First-principles data

Crystal  Space group  System  Method  Remark  Resistivity times mean free path, ρλ (along c) [10⁻¹⁶ Ω m²]
La3O2S  P-3m1  -  r2SCAN meta-GGA  -  14.31
Hf₂PdPt₃  P4mm  same cell size and shape as Hf₂PdAu₃  r2SCAN meta-GGA  -  15.95
SrLaAg₂Sn₂  P3̄m1  -  r2SCAN meta-GGA  -  23.33
Ca₂Au₃  P3̄m1  same cell size and shape as Ca₂Cu₃  GGA-PBEsol  -  24.94
LaPtCu₄  P6̄m2  -  r2SCAN meta-GGA  -  9.742
PtCd  P4/nmm  -  GGA-PBEsol  -  14.78
AgPd  I41/amd  -  GGA-PBEsol  -  18.41
Au₂B  P6₃/mmc  -  r2SCAN meta-GGA  -  8.365
Ag₂LaPtGa  I4mm  same cell size and shape as Mg₂LaPtGa  r2SCAN meta-GGA  -  20.05
Ta₂W₂Mo  I4mm  -  r2SCAN meta-GGA  -  11.61
CaLu₂SbN  P4/mmm  -  r2SCAN meta-GGA  -  9.325
Zr₃C₂  P3̄m1  -  r2SCAN meta-GGA  -  32.45
Sn₃C  R3̄m  -  GGA-PBEsol  -  11.16
HfTaNb₂C₂  P3m1  -  GGA-PBEsol  -  16.26
BaPdZnAs₂  I4̄m2  -  GGA-PBEsol  -  23.71
CoAuIn₃  P3m1  at 3 gigapascals  r2SCAN meta-GGA  -  31.52
SrMgAuGa  R3m  -  r2SCAN meta-GGA  -  31.91
Lu₂ZrInO  P4/mmm  same cell size and shape as Y₂ZrInO  r2SCAN meta-GGA  -  18.85
MgGa5  R32  -  r2SCAN meta-GGA  -  7.431
La₃SnC  I4mm  -  GGA-PBEsol  -  21.34
SrPtAs  P63/mmc  -  r2SCAN meta-GGA  -  94.75
Au₂PtIn  I4/mmm  -  GGA-PBEsol  doubtful  9.117
CuIn₂  P4/nmm  same cell size and shape as AuIn₂  GGA-PBEsol  -  10.09
Ti₂TaW₃  P3m1  -  r2SCAN meta-GGA  -  9.132